When MnPdTe₃ (Pm) is calculated with r2SCAN+rVV10, the manganese 3d occupation number per atom is 5.5, the occupied Mn 3d band centre relative to EF is -3.26 eV, the palladium 4d occupation number per atom is 9.2, the occupied Pd 4d band centre relative to EF is -3.41 eV, the tellurium 5s occupation number per atom is 1.9 and the occupied Te 5s band centre relative to EF is -11.46 eV.
We ran r2SCAN+rVV10 on RbTe₆ (C2/c) and found that its rubidium 4p occupation number per atom is 6.0, its occupied Rb 4p band centre relative to EF is -11.45 eV, its tellurium 5s occupation number per atom is 1.9, its occupied Te 5s band centre relative to EF is -11.37 eV, its tellurium 5p occupation number per atom is 4.1 and its occupied Te 5p band centre relative to EF is -2.98 eV.